Computed values

PdIrZr4 (No. 65) was studied in r²SCAN, where its theoretical electronic band gap equals 0.00 eV.